First-principles data

Crystal  Space group  Functional  Result
KHgSb  P6_3/mmc, hexagonal  r2SCAN+rVV10  imaginary part of the interband dielectric function at 0.5 eV 11; imaginary part of the interband dielectric function at 0.75 eV 9.4; imaginary part of the interband dielectric function at 1 eV 8.9; imaginary part of the interband dielectric function at 1.25 eV 6.8; imaginary part of the interband dielectric function at 1.5 eV 6.0; imaginary part of the interband dielectric function at 2 eV 5.9
Pd7Ag  Fm-3m, cubic  r2SCAN  imaginary part of the interband dielectric function at 3 eV 9.0; imaginary part of the interband dielectric function at 5 eV 5.0
NdAuGe  P6_3mc, hexagonal  r2SCAN  imaginary part of the interband dielectric function at 0.5 eV 7.7; imaginary part of the interband dielectric function at 0.75 eV 7.5; imaginary part of the interband dielectric function at 1 eV 10; imaginary part of the interband dielectric function at 1.25 eV 51; imaginary part of the interband dielectric function at 1.5 eV 38; imaginary part of the interband dielectric function at 2 eV 21
ZrTiAuN  Cmcm, orthorhombic  r2SCAN  imaginary part of the interband dielectric function at 3 eV 12; imaginary part of the interband dielectric function at 5 eV 7.4
Sc3As2Se  Immm, orthorhombic  r2SCAN  imaginary part of the interband dielectric function at 0.5 eV 2.5; imaginary part of the interband dielectric function at 0.75 eV 0.99; imaginary part of the interband dielectric function at 1 eV 0.82; imaginary part of the interband dielectric function at 1.25 eV 2.7; imaginary part of the interband dielectric function at 1.5 eV 5.2; imaginary part of the interband dielectric function at 2 eV 7.5
La8As3NSe4  R-3m, rhombohedral  r2SCAN+rVV10  imaginary part of the interband dielectric function at 3 eV 5.2; imaginary part of the interband dielectric function at 5 eV 7.5
Ta2Si  I4/mcm, tetragonal  r2SCAN  imaginary part of the interband dielectric function at 0.5 eV 61; imaginary part of the interband dielectric function at 0.75 eV 37; imaginary part of the interband dielectric function at 1 eV 27; imaginary part of the interband dielectric function at 1.25 eV 25; imaginary part of the interband dielectric function at 1.5 eV 22; imaginary part of the interband dielectric function at 2 eV 22
BaCu  P63/mmc  r2SCAN+rVV10  imaginary part of the interband dielectric function at 0.5 eV 55; imaginary part of the interband dielectric function at 0.75 eV 32; imaginary part of the interband dielectric function at 1 eV 22; imaginary part of the interband dielectric function at 1.25 eV 18; imaginary part of the interband dielectric function at 1.5 eV 20; imaginary part of the interband dielectric function at 2 eV 7.8
CaCoGa4  Pmma  r2SCAN  imaginary part of the interband dielectric function at 3 eV 19; imaginary part of the interband dielectric function at 5 eV 9.0
Sr6PdPt  Amm2, orthorhombic  r2SCAN+rVV10  imaginary part of the interband dielectric function at 0.5 eV 65; imaginary part of the interband dielectric function at 0.75 eV 47; imaginary part of the interband dielectric function at 1 eV 29; imaginary part of the interband dielectric function at 1.25 eV 18; imaginary part of the interband dielectric function at 1.5 eV 15; imaginary part of the interband dielectric function at 2 eV 7.8
Y3Rh2Sn  P4/mmm, tetragonal  r2SCAN  imaginary part of the interband dielectric function at 3 eV 13; imaginary part of the interband dielectric function at 5 eV 8.5
Mg5ZrZn6  Cmmm, orthorhombic  r2SCAN  imaginary part of the interband dielectric function at 0.5 eV 115; imaginary part of the interband dielectric function at 0.75 eV 74; imaginary part of the interband dielectric function at 1 eV 48; imaginary part of the interband dielectric function at 1.25 eV 36; imaginary part of the interband dielectric function at 1.5 eV 37; imaginary part of the interband dielectric function at 2 eV 24
CaBi2  Cmcm  r2SCAN+rVV10  imaginary part of the interband dielectric function at 3 eV 11; imaginary part of the interband dielectric function at 5 eV 5.2
LaRh5Si2  Immm, orthorhombic  r2SCAN  imaginary part of the interband dielectric function at 0.5 eV 62; imaginary part of the interband dielectric function at 0.75 eV 53; imaginary part of the interband dielectric function at 1 eV 55; imaginary part of the interband dielectric function at 1.25 eV 41; imaginary part of the interband dielectric function at 1.5 eV 29; imaginary part of the interband dielectric function at 2 eV 21
SrZn2Al  Cmcm, orthorhombic  r2SCAN  imaginary part of the interband dielectric function at 3 eV 13; imaginary part of the interband dielectric function at 5 eV 3.7
Pd4AgSn  C2/m, monoclinic  r2SCAN  imaginary part of the interband dielectric function at 3 eV 9.7; imaginary part of the interband dielectric function at 5 eV 5.8
MgZrGaAl  Pmmm, orthorhombic  r2SCAN  imaginary part of the interband dielectric function at 3 eV 18; imaginary part of the interband dielectric function at 5 eV 11
NiAlTe  R3m, rhombohedral  r2SCAN+rVV10  imaginary part of the interband dielectric function at 0.5 eV 2.1; imaginary part of the interband dielectric function at 0.75 eV 0.62; imaginary part of the interband dielectric function at 1 eV 0.55; imaginary part of the interband dielectric function at 1.25 eV 0.89; imaginary part of the interband dielectric function at 1.5 eV 12; imaginary part of the interband dielectric function at 2 eV 15
HfTiCSb  P-3m1, trigonal  r2SCAN  imaginary part of the interband dielectric function at 0.5 eV 45; imaginary part of the interband dielectric function at 0.75 eV 37; imaginary part of the interband dielectric function at 1 eV 31; imaginary part of the interband dielectric function at 1.25 eV 29; imaginary part of the interband dielectric function at 1.5 eV 29; imaginary part of the interband dielectric function at 2 eV 17
Rh6GaAl5  Cmmm, orthorhombic  r2SCAN  imaginary part of the interband dielectric function at 0.5 eV 13; imaginary part of the interband dielectric function at 0.75 eV 21; imaginary part of the interband dielectric function at 1 eV 20; imaginary part of the interband dielectric function at 1.25 eV 19; imaginary part of the interband dielectric function at 1.5 eV 17; imaginary part of the interband dielectric function at 2 eV 13
Nb2NiTe5  Cmcm, orthorhombic  r2SCAN+rVV10  imaginary part of the interband dielectric function at 3 eV 8.9; imaginary part of the interband dielectric function at 5 eV 7.5
Pd4Cu2Ag3  C2/m  r2SCAN  imaginary part of the interband dielectric function at 0.5 eV 16; imaginary part of the interband dielectric function at 0.75 eV 23; imaginary part of the interband dielectric function at 1 eV 35; imaginary part of the interband dielectric function at 1.25 eV 29; imaginary part of the interband dielectric function at 1.5 eV 22; imaginary part of the interband dielectric function at 2 eV 15
La2Pd5Au5  Pmmm  r2SCAN  imaginary part of the interband dielectric function at 3 eV 9.3; imaginary part of the interband dielectric function at 5 eV 5.6
Ba2PdZn3Ga4  P-4m2  r2SCAN  imaginary part of the interband dielectric function at 0.5 eV 68; imaginary part of the interband dielectric function at 0.75 eV 38; imaginary part of the interband dielectric function at 1 eV 28; imaginary part of the interband dielectric function at 1.25 eV 31; imaginary part of the interband dielectric function at 1.5 eV 27; imaginary part of the interband dielectric function at 2 eV 15
UCoAs2  P4/nmm, tetragonal  r2SCAN  imaginary part of the interband dielectric function at 0.5 eV 34; imaginary part of the interband dielectric function at 0.75 eV 27; imaginary part of the interband dielectric function at 1 eV 22; imaginary part of the interband dielectric function at 1.25 eV 22; imaginary part of the interband dielectric function at 1.5 eV 28; imaginary part of the interband dielectric function at 2 eV 19
CaY2Zn  P4/mmm  r2SCAN  imaginary part of the interband dielectric function at 0.5 eV 75; imaginary part of the interband dielectric function at 0.75 eV 49; imaginary part of the interband dielectric function at 1 eV 39; imaginary part of the interband dielectric function at 1.25 eV 24; imaginary part of the interband dielectric function at 1.5 eV 22; imaginary part of the interband dielectric function at 2 eV 16
CuAu7  Fm-3m, cubic  r2SCAN  imaginary part of the interband dielectric function at 3 eV 7.7; imaginary part of the interband dielectric function at 5 eV 4.5
AuScSnTe3  Cmcm, orthorhombic  r2SCAN+rVV10  imaginary part of the interband dielectric function at 0.5 eV 0.59; imaginary part of the interband dielectric function at 0.75 eV 2.0; imaginary part of the interband dielectric function at 1 eV 4.9; imaginary part of the interband dielectric function at 1.25 eV 7.8; imaginary part of the interband dielectric function at 1.5 eV 11; imaginary part of the interband dielectric function at 2 eV 24
Ti2Ta3Rh  C2/m, monoclinic  r2SCAN  imaginary part of the interband dielectric function at 3 eV 16; imaginary part of the interband dielectric function at 5 eV 12
Ti3Ru2Au  P4/mmm, tetragonal  r2SCAN  imaginary part of the interband dielectric function at 0.5 eV 37; imaginary part of the interband dielectric function at 0.75 eV 32; imaginary part of the interband dielectric function at 1 eV 37; imaginary part of the interband dielectric function at 1.25 eV 31; imaginary part of the interband dielectric function at 1.5 eV 27; imaginary part of the interband dielectric function at 2 eV 27
LaGa4  I4/mmm  r2SCAN  imaginary part of the interband dielectric function at 3 eV 19; imaginary part of the interband dielectric function at 5 eV 5.9
Ti3Ru4Ga  R-3m  r2SCAN  imaginary part of the interband dielectric function at 0.5 eV 40; imaginary part of the interband dielectric function at 0.75 eV 10; imaginary part of the interband dielectric function at 1 eV 7.6; imaginary part of the interband dielectric function at 1.25 eV 9.4; imaginary part of the interband dielectric function at 1.5 eV 20; imaginary part of the interband dielectric function at 2 eV 36